Formula	Symmetry	Case	Functional	Remark	Result
AlAg₅	#12	-	DFT-r2SCAN	-	theoretical E_gap 0.00 eV
(010)-oriented FeCaBaN₂ surface	#12	film 4.9 angstroms in thickness	DFT-PBEsol	not the ground state	surface energy 0.64 J/m²